Computed values

* reaction RhCp(CO)2(g) + 19/4 H2O2(g) → Rh(s) + 3/4 CpH(g) + 13/4 CO2(g) + 5 H2O(g): RPBE//rev-vdW-DF2 (remark: this method missed its lab check, putting depositions too far uphill) electronic reaction energy -15.74 eV, reaction free energy with each gas at 1 bar (200 °C) -17.72 eV, reaction free energy with each gas at 1 bar (300 °C) -18.12 eV, reaction free energy with each gas at 1 bar (400 °C) -18.50 eV
* reaction Ru(tmm)(CO)3(g) → Ru(s) + 2 C2H2(g) + 3 CO(g) + H2(g), tmm: trimethylenemethane: optB88-vdW//rev-vdW-DF2 (remark: this method missed its lab check, putting depositions too far uphill) electronic reaction energy 6.82 eV, reaction free energy with each gas at 1 bar (200 °C) 2.74 eV, reaction free energy with each gas at 1 bar (300 °C) 2.00 eV, reaction free energy with each gas at 1 bar (400 °C) 1.26 eV
* the reaction Mo(C6H6)2(g) + 12 HCOOH(g) → Mo(s) + 24 CO(g) + 18 H2(g): r2SCAN+rVV10//rev-vdW-DF2 (remark: this method missed its lab check, putting depositions too far uphill) electronic reaction energy 30.63 eV, reaction free energy with each gas at 1 bar (200 °C) 6.37 eV, reaction free energy with each gas at 1 bar (300 °C) 2.30 eV, reaction free energy with each gas at 1 bar (400 °C) -1.79 eV
* reaction Ir(EtCp)(chd)(g) + 29/2 O2(g) → Ir(s) + 13 CO2(g) + 11/2 H2(g) + 3 H2O(g), chd: 1,3-cyclohexadiene: rev-vdW-DF2 (remark: this method missed its lab check, putting depositions too far uphill) electronic reaction energy -58.74 eV, reaction free energy with each gas at 1 bar (200 °C) -62.71 eV, reaction free energy with each gas at 1 bar (300 °C) -63.41 eV, reaction free energy with each gas at 1 bar (400 °C) -64.13 eV